{"compound": "N_O near the a-SiO2/a-InGaZnO4 interface", "system": "a-InGaZnO4 side of interface 1, d = 3.0 Å", "method": "TASK", "remark": "one site in one model; a metastable level in HSE06; includes a wider rearrangement of the stack; an unsure charge correction; its depth differs with its charge; the same calculation in HSE06 missed its lab check", "defect level (+3/+2) above E_V of a-InGaZnO4 [eV]": 1.43}